compound, space group, theory, result, measured
Cu1 In1 Pd1, P3m1, RPBE, calculated VBM–CBM gap 0.00 eV, -
hexagonal La2O3, P-3m1, PBE, total (electronic + ionic) dielectric constant 30.8, static permittivity = 30 (approximate)